Simulation summary

[r2SCAN+rVV10] one He atom on free-standing monolayer 1H-MoS2 with a vacancy of one Mo and all its six S neighbours, at the saddle point for passage through the sheet: distortion energy of the sheet = 0.06 eV, magnetic moment from the integrated net spin density = 6 μ_B